Computed values

Al$_{5}$GaTi$_{6}$ (space group No. 12), neutral Al-on-Ti antisite defect (next to 6 Al, 2 Ga and 4 Ti), 36-atom cell by r2SCAN => density of states within about 0.4 eV of the Fermi energy 0.712 states/eV per atom
IrRu$_{3}$ (space group No. 164) by TPSS => density of states within about 0.4 eV of the Fermi energy 0.863 states/eV per atom
Na2CuTiS4 (space group P-6m2) by PBEsol => density of states within about 0.4 eV of the Fermi energy 0.541 states/eV per atom, isotropic shear modulus μ (Hill approximation) 12.62 GPa, Young's modulus (Voigt–Reuss–Hill average) 34.51 GPa, C$_{11}$ 85.49 GPa, C$_{12}$ 64.72 GPa, C$_{13}$ 23.05 GPa
TiHfGe$_{2}$Si$_{2}$ (space group No. 5) by WC => density of states within about 0.4 eV of the Fermi energy 0.348 states/eV per atom
Ru$_{3}$Pt$_{2}$ (space group No. 139), Pd dopant on a Pt site, under -0.8% of biaxial strain in the (001) plane, 10% Pd by PBE => density of states within about 0.4 eV of the Fermi energy 1.114 states/eV per atom
NiPtCo (space group No. 156) by AM05 => density of states within about 0.4 eV of the Fermi energy 1.150 states/eV per atom, spin polarization P close to the Fermi level -65.56 %, largest atomic spin magnetic moment 1.901 μ_B
WHfO$_{4}$ (space group No. 7), N dopant on an O site (site 4 of 4), 1 in 16 by PBEsol => density of states within about 0.4 eV of the Fermi energy 0.359 states/eV per atom
Bi2FeRuO6 (space group R3) by PBEsol => density of states within about 0.4 eV of the Fermi energy 0.694 states/eV per atom, spin polarization P close to the Fermi level -3.71 %, largest atomic spin magnetic moment 3.598 μ_B